Computed values

Q: What does PBEsol give for HfTa2Nb2N5 [I4/mmm] (I4mm order with 0% unlike pairs) (remark: doubtful)?
A: The relative energy vs. the I4mm ordering with 40% heteroatomic pairs is 13.95 meV/atom.